DFT results

Calculations on an O atom (bonded to 2 In and 2 Zn; 3.19 Å from the defect) at an O vacancy holding one H (charge +1; as H on metal; the missing O was bonded to 1 In, 2 Ga and 1 Zn; nearest metals Ga at 1.8 Å, Zn at 2.2 Å, In at 2.4 Å, Ga at 3.1 Å and Zn at 3.5 Å) in amorphous In-Ga-Zn oxide (In:Ga:Zn = 2:3:1) with HSE06 on r2SCAN geometries (remark: such values missed their lab check; a learned potential made the glass; includes a lasting rearrangement of the glass) yield a ¹⁷O quadrupolar coupling constant C_Q of -3.48 MHz.